Calculations on Zn2As2O7 (C2/m) with GGA-PBEsol yield a density of 5.007 g/cm3, a cell parameter along the c axis of 4.800 Å and a ⟨dNN⟩ (Zn site, 6-fold coordination) of 2.114 Å.
With r²SCAN, we obtain for RuAsTe (P21/c) a density of 8.437 g/cm3, a mean nearest-neighbour distance of 2.549 Å, an a of 6.357 Å, a cell length b of 6.334 Å, a cell parameter along the c axis of 6.471 Å and a lattice angle β of the conventional cell of 113.5 °. In the lab, it shows a density of 8.58 g/cm³ (arsenopyrite type, 298 K, X-ray density).
With r²SCAN, we obtain for Ga5P3As2 (I-4m2) a density of 4.633 g/cm3, a mean nearest-neighbour distance of 2.386 Å, an a of 3.914 Å, a cell parameter along the c axis of 27.67 Å and a ⟨dNN⟩ (Ga site, 4-fold coordination) of 2.397 Å.
Calculations on YLiTe2 (R-3m) with r²SCAN yield a density of 5.029 g/cm3, a mean nearest-neighbour distance of 3.066 Å, an a of 4.348 Å, a cell parameter along the c axis of 21.24 Å and a ⟨dNN⟩ (Y site, 6-fold coordination) of 3.084 Å.
Calculations on CSe (P213) with rVV10 yield a density of 2.913 g/cm3, a mean nearest-neighbour distance of 1.706 Å, an a of 5.920 Å and a mean radius of the first coordination shell around the selenium site of 1.706 Å.
With r²SCAN, we obtain for ScNa3P2O8 (C2/m) a density of 3.063 g/cm3, a mean nearest-neighbour distance of 1.730 Å, an a of 8.643 Å, a cell length b of 5.449 Å, a cell parameter along the c axis of 6.996 Å and a lattice angle β of the conventional cell of 90.63 °.
Calculations on PtHf2S3Se3 (P3m1) with rVV10 yield a density of 7.125 g/cm3, a mean nearest-neighbour distance of 2.583 Å, an a of 3.706 Å, a cell parameter along the c axis of 17.34 Å and a ⟨dNN⟩ (Pt site, 6-fold coordination) of 2.453 Å.
Calculations on AgTi (Pm-3m) with r²SCAN yield a density of 7.416 g/cm3, a mean nearest-neighbour distance of 2.829 Å, an a of 3.267 Å and a ⟨dNN⟩ (Ag site, 8-fold coordination) of 2.829 Å.
With r²SCAN, we obtain for RhCsKRbH6 (P3m1) a density of 2.655 g/cm3, a mean nearest-neighbour distance of 2.016 Å, an a of 5.998 Å, a cell parameter along the c axis of 7.356 Å and a ⟨dNN⟩ (Cs site, 6-fold coordination) of 3.008 Å.
With r²SCAN+D3(BJ), we obtain for TaPt2S3Te3 (Cm) a density of 8.444 g/cm3, a mean nearest-neighbour distance of 2.477 Å, an a of 13.20 Å, a cell length b of 3.681 Å, a cell parameter along the c axis of 8.855 Å and a lattice angle β of the conventional cell of 106.3 °.
With r²SCAN, we obtain for Sr2CN2BrI (Cm) a density of 3.882 g/cm3, a mean nearest-neighbour distance of 2.196 Å, an a of 9.850 Å, a cell length b of 4.373 Å, a cell parameter along the c axis of 8.432 Å and a lattice angle β of the conventional cell of 96.20 °.
With r²SCAN, we obtain for Mo4WTa (P-3m1) a density of 12.94 g/cm3, a mean nearest-neighbour distance of 2.743 Å, an a of 4.489 Å, a cell parameter along the c axis of 5.506 Å and a ⟨dNN⟩ (W site, 8-fold coordination) of 2.753 Å.
Calculations on pyrochlore lutetium titanate ((001)-plane biaxial strain: -0.5%) with r²SCAN yield a density of 7.460 g/cm3, a mean nearest-neighbour distance of 2.004 Å, a distance from oxygen to the closest atom in its first coordination shell of 1.943 Å, a maximum first-shell O–neighbour separation r_max of 2.160 Å and a strain along the (001) plane normal of 0.333 %. As measured, unstrained Lu2Ti2O7 (Fd-3m) has a density of 7290 kg/m³.
With r²SCAN, we obtain for Zn2Ag2Al (I4/mmm) a density of 7.833 g/cm3, a mean nearest-neighbour distance of 2.780 Å, an a of 2.817 Å, a cell parameter along the c axis of 19.96 Å and a ⟨dNN⟩ (Zn site, 13-fold coordination) of 2.875 Å.
Calculations on PtNb4 (Fmmm) with r²SCAN yield a density of 10.83 g/cm3, a mean nearest-neighbour distance of 2.773 Å, an a of 3.494 Å, a cell length b of 4.359 Å, a cell parameter along the c axis of 22.83 Å and a ⟨dNN⟩ (Pt site, 14-fold coordination) of 2.957 Å.
Calculations on MoW (Fd-3m) with r²SCAN yield a density of 14.73 g/cm3, a mean nearest-neighbour distance of 2.736 Å, an a of 6.319 Å and a shortest distance between tungsten and a neighbouring atom of 2.736 Å.